First-principles data

Calculations on a Zn₂IrTa(110) slab (F4̄3m, No. 216) (6.5 Å thick film) with PET-MAD-S 1.6+D3(BJ) (machine-learned potential) yield a surface energy of 2.16 J/m².

Calculations on an ultrathin sheet of Sn₂NbS₆ (R3̄, No. 148) (1L) with SevenNet-0 (machine-learned potential) (remark: doubtful: it includes the strain energy of another functional's geometry) yield an energy of formation of -0.59 eV per atom.

Calculations on a NiZrHf₂(001) slab (Pnma, No. 62) (8.6 Å thick film) with PET-OMat-S (machine-learned potential) yield a surface energy of 1.79 J/m².

Calculations on an AuBa₂N(112̄0) slab (R3m, No. 160) (7.9 Å thick film) with PBEsol+D3(BJ) (remark: doubtful: it includes the strain energy of another functional's geometry) yield a surface energy of 0.80 J/m².

Calculations on the (11-20) surface of Ag6Cu (R-3) (11.2 Å film) with PET-OMAD-S (machine-learned potential) yield a surface energy of 1.27 J/m².

With r2SCAN, we obtain for N substituting for C in YPt2B2C (I4/mmm) (20% N) a lattice constant a of 3.779 Å, a lattice constant c of 10.75 Å, a mean distance from the doped site to its 2 nearest neighbours of 1.413 Å and a change in volume per atom of -0.364 %.

With HSE12, we obtain for a Sc₂Se(100) slab (Pnma, No. 62) (14.4 Å thick film) a density of states within about 0.2 eV of the Fermi level of 0.591 states/eV per atom.

Calculations on Ba_Y in ScYO₃ (Imma, No. 74) (substitution level 1/6) with r2SCAN-L yield a net spin moment of the cell of 0.999 μB and a largest spin moment on one atom of 0.476 μB.

With HSE06, we obtain for a Rh₂W(101) slab (I4₁/amd, No. 141) (7.6 Å thick film) (remark: doubtful: it includes the strain energy of another functional's geometry) a surface energy of 3.20 J/m².

With r2SCANh, we obtain for NpNa₃O₄ (Fmmm, No. 69) (remark: doubtful) a calculated widest gap near the Fermi level of 0.678 eV.

Calculations on NiMgSi (P4/nmm, No. 129) with PET-OMat-S (machine-learned potential) yield a shear modulus (Hill average) of 37.08 GPa, a Young's modulus (Hill average) of 97.62 GPa, an elastic constant C11 of 148.4 GPa, an elastic constant C12 of 35.41 GPa, an elastic constant C13 of 71.18 GPa and an elastic constant C33 of 153.7 GPa.

Calculations on V_Si (q = 0) (site 2 of 4) in Ti₅W₃Si₈ (Pmm2, No. 25) (vs. pure elements, 32 atoms/cell) with PBEsol yield a defect formation energy of 2.85 eV.

With HSE06, we obtain for SnRu₂Mg₂ (P4/mbm, No. 127) a density of states within about 0.2 eV of the Fermi level of 0.607 states/eV per atom.

With r2SCAN+D3(BJ), we obtain for I substituting for S in Zr2PS2 (R-3m) (1 in 14) a lattice constant a of 3.686 Å, a lattice constant c of 27.20 Å, a mean distance from the doped site to its 3 nearest neighbours of 2.952 Å and a change in volume per atom of 2.604 %.

With HSE06@PBE, we obtain for SnSi₅C₆ (Cm, No. 8) a calculated widest gap near the Fermi level of 2.875 eV and a calculated gap between filled and empty levels of 2.875 eV.

Calculations on a CoNb(101̄0) slab (P6₃/mmc, No. 194) (12.9 Å thick film) with r2SCAN yield a work function of 4.32 eV.

Calculations on a Ga₂S₂Te(010) slab (Cc, No. 9) (10.4 Å thick film) with HSE06 yield a calculated smallest direct gap of 1.752 eV.

Calculations on V_Pd (q = 0) (6-fold site) in Pd₅Se₈ (I4̄m2, No. 119) (periodic cell with 26 atoms) with rev-vdW-DF2 yield a density of states within about 0.4 eV of the Fermi level of 0.504 states/eV per atom.

With r2SCAN, we obtain for Cl_S (site 1 of 3) in wurtz-stannite CdCu₂SiS₄ (substitution level 1/16) a substitution energy of 1.81 eV.

Calculations on AgRhCaSrN (Pmmm, No. 47) with LDA yield a volume of 19.3 Å³ per atom.

With r2SCAN, we obtain for V_Zn (q = 0) (site 1 of 5) in Zn₅MgS₅Se (Cm, No. 8) (periodic cell with 36 atoms) a net spin moment of the cell of 1.937 μB and a largest spin moment on one atom of 0.305 μB.

Calculations on Zr₂Hf₂C₂SO (P2/m, No. 10) with OFR2 yield a calculated band gap of 0.00 eV.

Calculations on Moᵢ (q = 0) in Mo₂S₃Se (P6̄m2, No. 187) (periodic cell with 36 atoms) with OFR2 yield a net spin moment of the cell of 3.999 μB and a largest spin moment on one atom of 2.551 μB.

Calculations on Ga2TiO5 (Cmcm) with r2SCAN yield a density of 4.974 g/cm³, a mean distance to the nearest neighbour of 1.890 Å, a lattice constant a of 3.639 Å, a lattice constant b of 9.820 Å, a lattice constant c of 9.991 Å and a mean distance from Ga to its 6 nearest neighbours of 2.007 Å.